DFT results

Task: estimate the DFT (r2SCAN) result for interstitial B in RuAl (space group Pm-3m) (remark: not checked against measurements).
Answer: relative formation energy of B (most stable site = 0) under extreme Ru-rich conditions, at which a native defect forms at no energy cost 0.24 eV, relative formation energy of B (most stable site = 0) under extreme Al-rich conditions, at which a native defect forms at no energy cost 0.00 eV and ΔEf relative to the most stable B site (midpoint chemical potentials) 0.00 eV